Simulation summary

PBEsol+U predicts that the (11-20) Ta2VO6 surface [P-31m] (10.3 Å thick film) has a max. atomic spin moment ms of 2.630 Bohr magnetons.
HSE06 gives EuCoO3 perovskite a max. atomic spin moment ms of 5.961 Bohr magnetons.
PBEsol gives the (010) surface of Mg5VO6 [C2/m] (13.4 Å film) a max. atomic spin moment ms of 2.272 Bohr magnetons.
HLE17 predicts that CsNdS2 [R-3m] has a max. atomic spin moment ms of 2.985 Bohr magnetons.
optB86b-vdW predicts that In7GaGeP7 [P1] (far pair) has a max. atomic spin moment ms of 0.001 Bohr magnetons.
HISS predicts that Ni on the vanadium site (site 1 of 4) in ZrTiV2N4 [R3m] (25% Ni doping) has a max. atomic spin moment ms of 1.644 Bohr magnetons.
r²SCAN gives BeY3CrS7 [P63] (remark: not the ground state) a max. atomic spin moment ms of 2.839 Bohr magnetons.
LDA gives an isolated sheet of Mg2MnI6 [P-31m] (1L) a max. atomic spin moment ms of 4.738 Bohr magnetons.
PBEsol gives Ac2FeN3 [Immm] a max. atomic spin moment ms of 2.047 Bohr magnetons.
HISS gives Cr4AlTe8 [F-43m] a max. atomic spin moment ms of 3.494 Bohr magnetons.
HSE06 predicts that the (100) RbMoPO5Cl surface [P4/nmm] (6.5 Å thick film) has a max. atomic spin moment ms of 0.908 Bohr magnetons.
PBEsol predicts that BaMnP2O7 [P-1] has a max. atomic spin moment ms of 4.221 Bohr magnetons.